Crystal; Case; Theory; Conduction band minimum below the vacuum level [eV]
rock-salt NY; (2 1 0) slab, terminated by NY over NY, from the bulk band edges; r2SCAN; 2.77